{"compound": "HfTaMo2C4", "space_group": "R-3m", "method": "DFT-r2SCAN", "calculated density [g cm⁻³]": 11.30, "E_compound − E_competing phases [meV per atom]": 149, "cohesive energy per atom [eV per atom]": 7.40, "total DOS at the Fermi energy [per eV per atom]": 0.30}
{"compound": "BaNbF7", "space_group": "P21/m", "method": "r²SCAN+rVV10", "shear modulus [GPa]": 22, "Young's modulus of elasticity [GPa]": 57}
{"compound": "Cu3Hg2Ga3Ge4Te16", "space_group": "P-4", "method": "DFT-r2SCAN", "atomic volume [Å³/atom]": 31.4}
{"compound": "MoSe2 (molybdenum(IV) selenide)", "space_group": "P63/mmc", "method": "HSE06+D3", "atomic volume [Å³/atom]": 18.8}
{"compound": "CuAlTeS", "space_group": "Cc", "method": "DFT-r2SCAN", "atomic volume [Å³/atom]": 22.5}
{"compound": "CoCrB2O6", "space_group": "C2/c", "system": "(10-1) slab", "method": "r²SCAN+U", "γ_surf [J/m²]": 0.82}
{"compound": "Sr2Mg2O(BO3)2", "space_group": "R-3m", "method": "r²SCAN+rVV10", "magnetic moment per atom [Bohr magnetons per atom]": 0.00}
{"compound": "AcBr3 (actinium(III) bromide)", "space_group": "R-3c", "method": "DFT-HSE06", "theoretical band gap Eg [eV]": 5.66}
{"compound": "SrSe2", "space_group": "P63/mmc", "method": "optB86b-vdW", "formation energy [eV per atom]": -1.19}
{"compound": "BaTa4O6", "space_group": "P4/mmm", "method": "DFT-r2SCAN", "shear modulus [GPa]": 136, "Young's modulus of elasticity [GPa]": 338}
{"compound": "Sr8LaY7Te4S12", "space_group": "R3m", "method": "DFT-PBEsol", "shear modulus [GPa]": 41, "Young's modulus of elasticity [GPa]": 102}
{"compound": "Li2MgGa4", "space_group": "P63/mmc", "method": "DFT-r2SCAN", "magnetic moment per atom [Bohr magnetons per atom]": 0.00}
{"compound": "Mn2Fe3Ni3", "space_group": "R3m", "method": "DFT-r2SCAN", "magnetic moment per atom [Bohr magnetons per atom]": 2.36}
{"compound": "Rb5NiO4", "space_group": "Pbca", "method": "r²SCAN+U", "shear modulus [GPa]": 10, "Young's modulus of elasticity [GPa]": 26}
{"compound": "ScNb3O6", "space_group": "P6322", "method": "DFT-r2SCAN", "B0 [GPa]": 183}
{"compound": "PbSn2O6", "space_group": "Pbcn", "method": "DFT-r2SCAN", "magnetic moment per atom [Bohr magnetons per atom]": 0.00}